Calculated properties

* wurtzite-stannite copper iron tin sulphide: r²SCAN density 4.51 g/cm³, energy relative to competing phases 31 meV atom⁻¹, cohesive energy of the solid 3.91 eV atom⁻¹; vs expt.: Cu2FeSnS4 (stannite, I-42m): density 4.47 g/cm³ (from X-ray cell)
* O₆PbSi₂ [No. 162]: HSEsol calculated E_g^dir 3.28 eV, calculated E_g (with SOC) 3.11 eV, density 7.04 g/cm³, energy relative to competing phases 29 meV atom⁻¹
* BiBrCdO₂ [No. 107]: optB86b-vdW density 7.55 g/cm³, energy relative to competing phases 48 meV atom⁻¹
* ZrRhSb [F-43m]: HSE calculated VBM–CBM gap 1.54 eV
* A-lanthanum sesquioxide: r²SCAN+U heat of formation -3.77 eV atom⁻¹; vs expt.: formation enthalpy -1794.1 kJ/mol (298 K)
* Sr2CoWO6 [P21/c]: r²SCAN+U density 6.83 g/cm³, energy relative to competing phases -38 meV atom⁻¹
* Cl₃LiMn [No. 182]: a study of an altermagnet's splitting in HSE06 (with r²SCAN+U's k-mesh correction) mean AM spin splitting at the HSE06 level 0.052 eV
* K2MgSiS4 [I-42m]: HSE calculated E_g^dir 4.89 eV